DFT results

| formula | space group | system | functional | remark | result |
|---|---|---|---|---|---|
| gaseous AlMe2(iPr) | - | name: isopropyldimethylaluminium | PBE0-D3(BJ)//ωB97X-D3(BJ) | - | vertical ionization energy 8.60 eV; adiabatic ionization energy 7.73 eV |
| initially bare RuAl(110), after adsorbing 16.0 H per nm² | - | reaction 1/2 H2(g) → H(surface), 1.00 nm² cell | r2SCAN+rVV10 | this method missed its lab check; r2SCAN+rVV10's magnetism here may be an artefact | mean reaction energy (from zero up to this coverage) -0.65 eV; mean reaction energy (from 12.0 per nm² up to this coverage) -0.46 eV |
| intermediate in the aqueous cleavage of the Si-Si bond of Si(OH)3-SiH3 (a cluster model of silicon) by HF | - | 2 further explicit waters, etchant at 1 mol/L, associative path; at this point: adduct | ωB97M-V/SMD//B3LYP-D4 | - | Si-Si Wiberg bond order (bond to the leaving group) 0.86; intrinsic atomic orbital charge on the central Si 1.57 e; intrinsic atomic orbital charge on the leaving Si 0.26 e; Si-F Wiberg bond order (new bond) 0.44 |
| aluminum arsenide | F-43m, no. 216 | under [111] uniaxial tensile stress | HSE06 on r2SCAN geometries | on a coarse k-mesh that may miss the band edges | band gap (at r2SCAN's highest stress) 0.77 eV |
| ZnMe2 adsorbed on bare Ge(100), with buckled dimers (p(2×2)) | - | coverage 0.78 per nm², intact | RPBE-D3//r2SCAN+rVV10 | the same calculation in r2SCAN+rVV10 missed its lab check; at best metastable, as a reacted form is lower in r2SCAN+rVV10 | adsorption energy (negative if bound) -0.58 eV |
| isolated slab with 8 metal-atom layers built from bulk P21/c ZrO2 in the (110) orientation | - | 1×2 in-plane supercell, unpassivated | r2SCAN+rVV10 | not checked against measurements; the k-mesh can miss a band edge | ionisation energy (mean of both faces) 6.04 eV; electron affinity (mean of both faces) 1.85 eV; theoretical band gap (counting any surface states) 4.19 eV |
| FeB-type TiSi | Pnma | (001) top surface, current in that plane and perpendicular to [010], single crystal with fully diffuse surfaces | r2SCAN + a Boltzmann size-effect model | not checked against measurements; its bulk resistivity comes from a calculation that missed its lab check | thin-film resistivity at 295 K (5 nm thick) 44.8 μΩ cm; thin-film resistivity at 295 K (10 nm thick) 33.8 μΩ cm; thin-film resistivity at 295 K (20 nm thick) 27.5 μΩ cm |
| an isolated pair of neutral He and W atoms | - | lowest electronic state found, relative to the separate atoms | scalar-relativistic r2SCAN | not checked against measurements; lacks spin-orbit coupling, which matters here | interaction energy (1.2 Å apart) 8.718 eV; interaction energy (1.3 Å apart) 5.695 eV; interaction energy (1.4 Å apart) 3.859 eV; interaction energy (1.5 Å apart) 2.773 eV; interaction energy (1.6 Å apart) 1.973 eV; interaction energy (1.8 Å apart) 1.028 eV |
| gaseous CuO2 | - | name: copper dioxide | ωB97M-V without VV10//ωB97X-D3(BJ) | a ground state's spin is unsure | dipole moment 0.01 D |
| gaseous RuOF2 | - | name: difluorooxoruthenium | ωB97X-D3(BJ) | - | harmonic wavenumber (mode 1 of 6 in ascending order) 155 cm-1; harmonic wavenumber (mode 2 of 6 in ascending order) 193 cm-1; harmonic wavenumber (mode 3 of 6 in ascending order) 204 cm-1; harmonic wavenumber (mode 4 of 6 in ascending order) 638 cm-1; harmonic wavenumber (mode 5 of 6 in ascending order) 672 cm-1; harmonic wavenumber (mode 6 of 6 in ascending order) 1106 cm-1 |
| non-crystalline InGaZnO4 formed by cooling at 3 kelvin per picosecond | - | O atom (bonded to 3 Ga; 3.29 Å from the defect) at an O vacancy holding one H (charge -1; as H on metal; the missing O was bonded to 2 In and 1 Zn; nearest metals Zn at 1.4 Å, Ga at 1.5 Å, In at 2.4 Å, Zn at 2.9 Å and Zn at 3.5 Å) | r²SCAN | not checked against measurements; a learned potential made the glass; metals trap two of the electrons, and in HSE06 such forms are almost never as stable as charge +1; without the cell's charged background, about 0.2 eV higher per unit of positive charge; with the core hole its sign may differ | initial-state O 1s binding-energy shift (relative to its element's mean in the defect-free film) 0.52 eV; initial-state O 1s binding-energy shift (relative to the same atom without the defect) 0.18 eV |
| C2H4* on the Si-terminated RhSi(011) surface (MnP structure type, axes b < a < c) | - | - | rev-vdW-DF2 | - | shortest bond from adsorbate C to surface Si 1.95 Å; C-H bond length within the adsorbate 1.10 Å; C-C bond length within the adsorbate 1.57 Å |
| Mo-substituted orthorhombic Pca2_1 ZrO2 (Mo on 12.5% of cation sites) compensated by vacancies on 6.25% of cation sites | - | stress-free, single Zr26Mo4O64 special quasirandom structure, lowest-barrier path found without constraints for polarization reversal in 32 formula units | PBEsol | not checked against measurements | switching barrier 14.3 meV per formula unit |
| a-SiCN:H with 39 at.% H (modeled as Si36N22C28H54) | - | reaction Si-N + CH3OH → Si-OCH3 + H-N of one molecule with one Si-N bond, at one 1.77 Å bond picked as typical, with the attacked Si bonded to 1 N and 3 C, and the leaving N to 3 Si at angles of 113° and 119° to the bond, at the transition state | r2SCAN+rVV10 | the glass is a bond-switching model | imaginary wavenumber with the rest of the glass held still 555 cm-1; distance from the attacked Si to the leaving N 2.14 Å; distance from the attacked Si to the molecule's O 2.02 Å; distance from the molecule's O to the transferred H 1.19 Å; distance from the leaving N to the transferred H 1.25 Å |
| Cl substituting for Al at the Σ7 (321)[-111] symmetric tilt grain boundary in CsCl-type NiAl | - | one solute per 0.92 nm² of GB, occupying the Al site that is most compressed | r²SCAN | not checked against measurements | segregation energy from a substitutional site in bulk NiAl (negative if bound) -0.97 eV |
| Hf0.5Zr0.5O2 in the tetragonal P42/nmc structure with Lu replacing 12.5% of the cations, charge-balanced by vacancies on 3.12% of the O sites | - | zero external stress, random alloy modelled by one Hf14Zr14Lu4O62 SQS | r2SCAN+rVV10 | - | mean Bader charge of Lu 2.23 e; mean Bader charge of Hf 2.73 e; mean Bader charge of Zr 2.70 e; mean Bader charge of O -1.37 e |
| HfO2 (polar orthorhombic Pca2₁) doped with Ba on 3.12% of the cation sublattice and charge-balanced by vacancies on 1.56% of O sites | - | (001) thin film under 0% epitaxial strain, equal biaxial, one Hf31BaO63 SQS supercell, single-domain, Cartesian 1 along the longest lattice vector of the polar cell, 3 along +P with fluorite as the zero of polarization | r2SCAN+rVV10 | - | clamped-ion piezoelectric constant e33 0.58 C/m²; internal-strain part of the piezoelectric constant e33 -1.99 C/m²; clamped-ion elastic constant C33 438 GPa |
| gas-phase DEA channel GaF3(py) + e⁻ → GaF3⁻ + py | - | py: pyridine | ωB97M-V//ωB97X-D3(BJ) | not checked against measurements | thermochemical threshold energy at 0 K -0.13 eV |
| CH3* ⟶ CH2* + H* dissociation on the mixed Ru/Si-terminated (110) facet of RuSi (CsCl type) | - | - | harmonic transition-state theory on r2SCAN+rVV10//rev-vdW-DF2 | the same calculation in rev-vdW-DF2 missed its lab check on barriers | log10 of the forward rate constant in s⁻¹ (200 °C) 6.4; log10 of the forward rate constant in s⁻¹ (300 °C) 7.3; log10 of the forward rate constant in s⁻¹ (400 °C) 8.0; log10 of the backward rate constant in s⁻¹ (300 °C, per site at unit coverages) 10.0 |
| wurtzite-type Al0.67Sc0.33N(0001) capacitor with Ti-terminated TiN(111) electrodes at zero bias | - | 8 cation planes thick, ordered alloy with zigzag chains of the rarer cation, at -2% biaxial strain, rock-salt TiN strained to fit the film, abrupt single-domain model | PBEsol with a finer k-mesh on r2SCAN+rVV10 geometries | the same calculation in HSE06 missed its lab check; the electrode is strained by up to 7.5% | electron barrier (interface that the polarization points away from) 0.72 eV; electron barrier (interface that the polarization points toward) 1.81 eV; hole barrier (interface that the polarization points away from) 2.43 eV; hole barrier (interface that the polarization points toward) 1.34 eV |
| aqueous reaction with reactants H2O2 and GeH2F(SiH3) and products H2O and GeHF(OH)(SiH3) | - | 1 molar in pure water, molecules treated as undissociated, explicit solvent omitted | r2SCAN-D4/SMD//B3LYP-D4 | checked against only a few measurements | Gibbs energy of reaction at 25 °C -375.8 kJ/mol |
| interstitial F in amorphous In-Zn oxide (In:Zn = 2:1) | - | at a site where it rests at charge -1 as a fluoride ion, with F bonded to In at 2.15 Å, In at 2.29 Å, Fermi level at the conduction band minimum, against ½F2 | DD-PBE0 | a learned potential made the glass; not checked against measurements; one site in one model | formation energy (charge -1) -3.50 eV |
| dissociative electron capture by CoO yielding Co⁻ + O in the gas phase | - | - | B2GP-PLYP-D3(BJ)//ωB97X-D3(BJ) | not checked against measurements; spin-contaminated | thermochemical threshold energy at 0 K 2.49 eV |
| interstitial O in amorphous In-Ga-Zn oxide (In:Ga:Zn = 1:3:6) | - | at a site where it rests at charge 0 as a peroxide ion, with O bonded to Ga at 1.94 Å, Ga at 1.97 Å, Zn at 2.35 Å, and O bonded to Zn at 2.06 Å, Zn at 2.32 Å, Zn at 2.49 Å | DD-PBE0 | a learned potential made the glass; not checked against measurements, and a related check on crystals missed; one site in one model | transition level below conduction band (0/-2) 1.87 eV; transition level above valence band (0/-2) 1.56 eV |